First-principles data

r²SCAN predicts that a Zn atom (neighbours O at 1.89, 2.00, 2.00 and 2.11 Å; nearest metal Ga at 3.11 Å; 5.13 Å from the defect) at an O vacancy holding one H (charge 0; as H on metal; the missing O was bonded to 3 Ga; nearest metals Ga at 2.2 Å, Ga at 2.3 Å, Ga at 2.4 Å, Ga at 2.7 Å and Zn at 3.0 Å) in amorphous Ga-Zn oxide (Ga:Zn = 2:1) (remark: not checked against measurements; a learned potential made the glass; the isotropic part lacks core polarization; this form is never the stable one in HSE06) has a ⁶⁷Zn isotropic hf coupling of 18.4 MHz, a principal value of A(⁶⁷Zn) with the smallest magnitude of 18.0 MHz, an intermediate-magnitude ⁶⁷Zn A-tensor principal component of 18.4 MHz and a largest-magnitude principal value of the ⁶⁷Zn hyperfine tensor of 18.9 MHz.
r²SCAN predicts that a Zn atom (neighbours O at 1.91, 1.95, 1.96 and 2.13 Å; nearest metal Zn at 2.82 Å; 4.65 Å from the defect) at an O vacancy (charge +1; the missing O was bonded to 1 Ga and 2 Zn; nearest metals Ga at 1.6 Å, Zn at 1.9 Å, Zn at 2.1 Å, Ga at 2.9 Å and Zn at 3.4 Å) in amorphous gallium-zinc oxide (1:2 Ga:Zn) (remark: not checked against measurements; a learned potential made the glass; the isotropic part lacks core polarization; this form is never the stable one in HSE06) has a ⁶⁷Zn isotropic hf coupling of 9.8 MHz, a principal value of A(⁶⁷Zn) with the smallest magnitude of 9.0 MHz, an intermediate-magnitude ⁶⁷Zn A-tensor principal component of 9.5 MHz and a largest-magnitude principal value of the ⁶⁷Zn hyperfine tensor of 10.8 MHz.
HSE06 on r²SCAN geometries gives a Zn atom (neighbours O at 1.94, 2.01 and 2.03 Å; H at 1.77 Å; nearest metal Zn at 3.10 Å; 1.77 Å from the defect) at an O vacancy holding one H (charge 0; as H on metal; the missing O was bonded to 1 Ga and 3 Zn; nearest metals Zn at 1.7 Å, Zn at 1.9 Å, Ga at 2.1 Å, Zn at 2.2 Å and In at 3.4 Å) in amorphous InGaZnO4 (remark: not checked against measurements; a learned potential made the glass; it may ionize in a larger cell; the isotropic part lacks core polarization; this form is never the stable one in HSE06) a ⁶⁷Zn isotropic hf coupling of 24.3 MHz, a principal value of A(⁶⁷Zn) with the smallest magnitude of 21.2 MHz, an intermediate-magnitude ⁶⁷Zn A-tensor principal component of 22.2 MHz and a largest-magnitude principal value of the ⁶⁷Zn hyperfine tensor of 29.5 MHz.
HSE06 on r²SCAN geometries predicts that a Zn atom (neighbours O at 1.97, 1.98, 2.01 and 2.02 Å; nearest metal Zn at 2.89 Å; 5.1 Å from the defect) at an O vacancy with one H 2.2 Å away (charge 0; as H on metal; the missing O was bonded to 2 Ga and 1 Zn; the metals nearest to the vacant site are Ga at 1.9 Å, Zn at 2.5 Å, Ga at 2.7 Å, Zn at 3.1 Å and Zn at 3.2 Å) in amorphous In-Ga-Zn oxide (In:Ga:Zn = 1:1:2) (remark: not checked against measurements; a learned potential made the glass; the isotropic part lacks core polarization; this form is never the stable one in HSE06) has a ⁶⁷Zn isotropic hf coupling of 18.5 MHz, a principal value of A(⁶⁷Zn) with the smallest magnitude of 17.5 MHz, an intermediate-magnitude ⁶⁷Zn A-tensor principal component of 17.7 MHz and a largest-magnitude principal value of the ⁶⁷Zn hyperfine tensor of 20.1 MHz.
r²SCAN predicts that a Zn atom (neighbours O at 1.87, 1.93 and 1.93 Å; nearest metal Ga at 3.13 Å; 2.02 Å from the defect) at an O vacancy with two H 2.4 and 2.7 Å away (charge +1; as H2; the missing O was bonded to 1 In, 1 Ga and 1 Zn; the metals nearest to the vacant site are Ga at 2.0 Å, Zn at 2.0 Å, In at 2.9 Å, Ga at 3.1 Å and Ga at 3.2 Å) in amorphous In-Ga-Zn oxide (In:Ga:Zn = 1:2:1) (remark: not checked against measurements; a learned potential made the glass; the isotropic part lacks core polarization; this form is never the stable one in HSE06) has a ⁶⁷Zn isotropic hf coupling of 81.5 MHz, a principal value of A(⁶⁷Zn) with the smallest magnitude of 74.3 MHz, an intermediate-magnitude ⁶⁷Zn A-tensor principal component of 76.9 MHz and a largest-magnitude principal value of the ⁶⁷Zn hyperfine tensor of 93.2 MHz.
HSE06 on r²SCAN geometries gives a Zn atom (neighbours O at 1.86, 1.94 and 1.95 Å; nearest metal In at 2.90 Å; 2.14 Å from the defect) at an O vacancy with one H 2.7 Å away (charge 0; as H on metal; the missing O was bonded to 2 In and 1 Zn; the metals nearest to the vacant site are In at 1.7 Å, Zn at 2.1 Å, In at 2.2 Å, In at 3.1 Å and Zn at 3.7 Å) in amorphous indium-zinc oxide (1:1 In:Zn) (remark: not checked against measurements; a learned potential made the glass; the isotropic part lacks core polarization; this form is never the stable one in HSE06) a ⁶⁷Zn isotropic hf coupling of 22.3 MHz, a principal value of A(⁶⁷Zn) with the smallest magnitude of 16.6 MHz, an intermediate-magnitude ⁶⁷Zn A-tensor principal component of 20.6 MHz and a largest-magnitude principal value of the ⁶⁷Zn hyperfine tensor of 29.6 MHz.
LAK on r²SCAN geometries predicts that a Zn atom (neighbours O at 1.92, 1.95 and 2.00 Å; H at 1.64 Å; nearest metal Zn at 2.73 Å; 1.64 Å from the defect) at an O vacancy holding one H (charge 0; as H on metal; the missing O was bonded to 1 In and 3 Zn; nearest metals Zn at 1.8 Å, Zn at 2.3 Å, Zn at 2.3 Å, In at 3.1 Å and Zn at 3.6 Å) in amorphous In-Ga-Zn-O (In:Ga:Zn = 2:1:2) (remark: not checked against measurements; a learned potential made the glass; the isotropic part lacks core polarization; this form is never the stable one in HSE06) has a ⁶⁷Zn isotropic hf coupling of 26.7 MHz, a principal value of A(⁶⁷Zn) with the smallest magnitude of 24.2 MHz, an intermediate-magnitude ⁶⁷Zn A-tensor principal component of 25.5 MHz and a largest-magnitude principal value of the ⁶⁷Zn hyperfine tensor of 30.2 MHz.
HSE06 on r²SCAN geometries gives a Zn atom (neighbours O at 1.92, 1.95, 2.15 and 2.37 Å; nearest metal In at 2.81 Å; 1.94 Å from the defect) at an O vacancy with one H 2.8 Å away (charge 0; as H on metal; the missing O was bonded to 2 In, 1 Ga and 1 Zn; the metals nearest to the vacant site are In at 1.2 Å, Zn at 1.9 Å, Ga at 2.5 Å, In at 3.2 Å and Zn at 3.4 Å) in amorphous In-Ga-Zn-O (In:Ga:Zn = 1:3:6) (remark: not checked against measurements; a learned potential made the glass; it may ionize in a larger cell; the isotropic part lacks core polarization; this form is never the stable one in HSE06) a ⁶⁷Zn isotropic hf coupling of 132 MHz, a principal value of A(⁶⁷Zn) with the smallest magnitude of 125 MHz, an intermediate-magnitude ⁶⁷Zn A-tensor principal component of 129 MHz and a largest-magnitude principal value of the ⁶⁷Zn hyperfine tensor of 143 MHz.